First-principles data

elemental silicon in No. 227, 90° Shockley partial dislocation with an Ar interstitial, Burgers vector 1/6⟨112⟩, line along ⟨110⟩, glide plane (111), core structure: glide set, with the double-period reconstruction, one defect per 15.4 Å of line / r²SCAN (remark: not checked against measurements) / ε(+1/0) − E_VBM in the bulk: 0.21 eV / ε(0/-1) − E_VBM in the bulk: 0.75 eV
carborundum in No. 186, substitutional Fe on the Si site at the Si-core 90° Shockley partial in the basal plane, 4H polytype, Burgers vector 1/3⟨1-100⟩, line along ⟨11-20⟩, glide plane (0001), core structure: glide set, with the double-period reconstruction, one defect per 12.3 Å of line / r²SCAN (remark: not checked against measurements) / Fermi level above the bulk VBM at which the defect at the core changes between charge states +1 and 0: 0.76 eV / Fermi level above the bulk VBM at which the defect at the core changes between charge states 0 and -1: 1.57 eV / ε(+1/0) − E_VBM in the bulk: 0.52 eV / ε(0/-1) − E_VBM in the bulk: 0.84 eV